We ran PET-OMAD-S (machine-learned potential) on a 2D form of GeSe (uniaxial ε = +4.8% along the shortest lattice translation) (remark: without LO-TO splitting) and found that its maximum zone-center phonon frequency (no LO-TO splitting) is 233 cm-1.